Calculated properties

SiI3OC(CH3)(CHC(CH3)(O)) adsorbed on Si-terminated IrSi(011) (axes b < a < c) by RPBE//rev-vdW-DF2 (remark: the same calculation in rev-vdW-DF2 missed its lab check; a lower, chelated state may have been missed) → adsorption energy (negative if bound) -0.40 eV, formation energy (against CH4(g), H2O(g), SiH4(g), HI(g) and H2(g)) 4.03 eV
gas-phase AsH2(SH) fragmentation yielding AsH2 and SH by PBE0-D3(BJ)//ωB97X-D3(BJ) (remark: not checked against measurements) → bond dissociation energy at 0 K 2.58 eV
monoclinic Ga2O3, rhodium incorporated on the gallium sublattice (RhGa), on the 4i site with 6 O neighbours at a mean 2.00 Å by r2SCAN → distance from the Rh atom to its nearest neighbour, O (charge +2) 1.93 Å, displacement of the Rh atom from the lattice site (charge +2) 0.04 Å, distance from the Rh atom to its nearest neighbour, O (charge +1) 1.95 Å, displacement of the Rh atom from the lattice site (charge +1) 0.06 Å, distance from the Rh atom to its nearest neighbour, O (charge 0) 2.03 Å, displacement of the Rh atom from the lattice site (charge 0) 0.09 Å
isolated neutral Ar–K atom pair, lowest electronic state found, head-on collision, by centre-of-mass energy by scalar-relativistic Hartree-Fock (remark: not checked against measurements) → distance of closest approach (at 1000 eV) 0.4632 Å, distance of closest approach (at 3000 eV) 0.2992 Å
interstitial O near the interface of HfO2/SiO2 on Si(001), 1.1 Å into the amorphous SiO2 from interface 1, the upper (001) face of Si against SiO2, bonded to 2 Si at charge 0, bonded to 2 Si at charge -2 by HSE06 (remark: one site in one model; the defect moves or rebonds away from this site; its depth differs with its charge) → net spin moment (charge state -2) 0.00 μB, length of the O atom's shortest bond, to Si (charge state -2) 1.584 Å, intrinsic atomic orbital (IAO) charge of the O atom (charge state -2) -0.92 e
β-Si3N4(0001) with surface group densities of 6.0 nm⁻² for NH2 and 6.0 nm⁻² for NH, etch step (*N)2(*NH)HfF + HF(g) + H2O(g) → (*N)2HfF2···*NH2 + H2O(g) (HF adding across the Hf-N back bond (to *NH), with H2O as the proton's relay; Hf in place of the reacting Si atom; the site also has a dative bond to *NH), 1.50 nm² cell by transition-state theory on r2SCAN+rVV10 (remark: this method missed its lab check on barriers) → log10 of the rate constant of crossing the barrier in s⁻¹ (from the adsorbed state, 25 °C) 6.9, log10 of the rate constant of crossing the barrier in s⁻¹ (from the adsorbed state, 250 °C) 9.6, log10 of the rate constant of crossing the barrier in s⁻¹ (from the adsorbed state, 600 °C) 11.1
tetragonal TaAs (space group I41md, #109), freestanding 1.8 nm (112) film, 16 atomic layers, unlike faces with the top one Ta-terminated, 300 K, current along [11-1] by PBEsol on rescaled r2SCAN geometries (remark: not checked against measurements; functionals differ widely on its moments) → ballistic conductance per width 4.11 G₀/nm, ballistic conductance per cross-sectional area 0.178 ×10¹⁵ S/m², ratio to the bulk's ballistic conductance per area 7.14, ratio to the bulk's conductivity (at the same constant relaxation time) 3.58
bare Cu(100), reaction Hf(NEtMe)4 → C12H31HfN4* + H* (by C-H scission; Hf(NEtMe)4 = tetrakis(ethylmethylamido)hafnium), 1.01 nm² cell, gas at 10 Pa by transition-state theory on optB88-vdW//r2SCAN+rVV10 (remark: r2SCAN+rVV10 missed its lab check on sticking probabilities; assumes that the H is carried off; crowded by its periodic images; with estimated vibrations) → log10 of the net rate per site in s⁻¹, ignoring competing reactions (150 °C) 0.3, log10 of the net rate per site in s⁻¹, ignoring competing reactions (250 °C) 0.8, log10 of the net rate per site in s⁻¹, ignoring competing reactions (350 °C) -0.3, log10 of the net rate per site in s⁻¹, ignoring competing reactions (450 °C) -1.1